According to CCSD(T)//ωB97X-D3(BJ), the gas-phase dissociative electron attachment e⁻ + GeHEt3 → GeEt3 + H⁻ (remark: not checked against measurements) has a thermochemical reaction threshold ΔE(0 K) of 2.93 eV.
At the r²SCAN-D4//ωB97X-D3(BJ) level, the gas-phase ion-pair formation e⁻ + TeMePh → TeMe⁻ + Ph⁺ + e⁻ (remark: not checked against measurements) shows a thermochemical reaction threshold ΔE(0 K) of 9.12 eV.
According to r²SCAN-D4//ωB97X-D3(BJ), the gas-phase dissociative ionization e⁻ + SbMe2(NEtMe) → SbMe(NEtMe)⁺ + CH3 + 2 e⁻ (remark: not checked against measurements) has a thermochemical reaction threshold ΔE(0 K) of 8.47 eV.
At the CCSD(T)//ωB97X-D3(BJ) level, the gas-phase dissociative ionization e⁻ + Nb(NtBu)Br → Nb(NtBu) + Br⁺ + 2 e⁻ (remark: not checked against measurements; some of this molecule's thresholds have a large triples correction) shows a thermochemical reaction threshold ΔE(0 K) of 15.80 eV.